1. BaCaGa2Si2 [P6_3/mmc], neutral Ca vacancy, supercell of 36 atoms: GGA-PBEsol density of states within about 0.4 eV of the Fermi level 0.338 states/eV per atom
2. TiV2WSi8 [P2], neutral Si vacancy (site 1 of 8), 36-atom cell: SOGGA density of states within about 0.4 eV of the Fermi level 0.436 states/eV per atom